Calculated properties

RPBE on r2SCAN geometries predicts that a single interstitial Mo atom in a-W36Si14N50 (relaxed from the largest voids, mean over sites) (remark: the same calculation in r2SCAN missed its lab check; a learned potential made the glass; the electronic state varies in some hops; the glass settled further at some sites; single hops understate the barrier to diffusion) has a barrier of the easiest single hop of 1.25 eV and a solution energy at the easiest hop's saddle (against bulk Mo) of 1.94 eV. RPBE on r2SCAN geometries gives a single interstitial Au atom in a-Ta50C25N25 (relaxed from the largest voids, mean over sites) (remark: the same calculation in r2SCAN missed its lab check; a learned potential made the glass; other atoms move most in some hops; single hops understate the barrier to diffusion) a barrier of the easiest single hop of 1.90 eV and a solution energy at the easiest hop's saddle (against bulk Au) of 3.40 eV. r²SCAN predicts that a single interstitial Mo atom in a-Ta50N32O18 (relaxed from the largest voids, mean over sites) (remark: this method missed its lab check; a learned potential made the glass; some hops end in hardly any well; a lower path may be missing; the glass settled further at some sites; single hops understate the barrier to diffusion) has a barrier of the easiest single hop of 1.52 eV and a solution energy at the easiest hop's saddle (against bulk Mo) of 2.58 eV. RPBE on r2SCAN geometries gives a single interstitial Ag atom in a-Ta36Si14N50 (relaxed from the largest voids, mean over sites) (remark: the same calculation in r2SCAN missed its lab check; a learned potential made the glass; other atoms move most in some hops; some hops don't start from their lowest state; the glass settled further at some sites; single hops understate the barrier to diffusion) a barrier of the easiest single hop of 1.37 eV and a solution energy at the easiest hop's saddle (against bulk Ag) of 3.05 eV. RPBE on r2SCAN geometries predicts that an extra Ti atom in amorphous Ti42C17N41 (relaxed from the largest voids, mean over sites) (remark: the same calculation in r2SCAN missed its lab check; a learned potential made the glass; single hops understate the barrier to diffusion) has a barrier of the easiest single hop of 1.34 eV and a solution energy at the easiest hop's saddle (against bulk Ti) of -0.35 eV. RPBE on r2SCAN geometries gives a single interstitial Zr atom in a-Ru50Ta50 (relaxed from the largest voids, mean over sites) (remark: the same calculation in r2SCAN missed its lab check; a learned potential made the glass; some hops end in hardly any well; single hops understate the barrier to diffusion) a barrier of the easiest single hop of 1.60 eV. r²SCAN predicts that a single interstitial Mo atom in a-Mo2C (relaxed from the largest voids, mean over sites) (remark: this method missed its lab check; a learned potential made the glass; other atoms move most in some hops; single hops understate the barrier to diffusion) has a barrier of the easiest single hop of 2.57 eV and a solution energy at the easiest hop's saddle (against bulk Mo) of 3.56 eV. PBEsol on r2SCAN geometries gives a single interstitial Ti atom in a-W2N (relaxed from the largest voids, mean over sites) (remark: the same calculation in r2SCAN missed its lab check; a learned potential made the glass; other atoms move most in some hops; the glass settled further at some sites; a lower path may be missing; single hops understate the barrier to diffusion) a barrier of the easiest single hop of 2.00 eV and a solution energy at the easiest hop's saddle (against bulk Ti) of 0.06 eV. r²SCAN predicts that an extra Rh atom in amorphous TiN (relaxed from the largest voids, mean over sites) (remark: this method missed its lab check; a learned potential made the glass; single hops understate the barrier to diffusion) has a barrier of the easiest single hop of 1.68 eV and a solution energy at the easiest hop's saddle (against bulk Rh) of 2.17 eV. PBEsol on r2SCAN geometries predicts that an extra B atom in amorphous TaN (relaxed from the largest voids, mean over sites) (remark: the same calculation in r2SCAN missed its lab check; a learned potential made the glass; single hops understate the barrier to diffusion) has a barrier of the easiest single hop of 1.05 eV and a solution energy at the easiest hop's saddle (against bulk B) of 1.33 eV. RPBE on r2SCAN geometries gives a single interstitial Ga atom in a-Ta2N (relaxed from the largest voids, mean over sites) (remark: the same calculation in r2SCAN missed its lab check; a learned potential made the glass; other atoms move most in some hops; single hops understate the barrier to diffusion) a barrier of the easiest single hop of 2.25 eV and a solution energy at the easiest hop's saddle (against bulk Ga) of 2.16 eV. PBEsol on r2SCAN geometries predicts that a single interstitial Ru atom in a-Ta4N5 (relaxed from the largest voids, mean over sites) (remark: the same calculation in r2SCAN missed its lab check; a learned potential made the glass; the glass settled further at some sites; single hops understate the barrier to diffusion) has a barrier of the easiest single hop of 1.10 eV and a solution energy at the easiest hop's saddle (against bulk Ru) of 1.86 eV.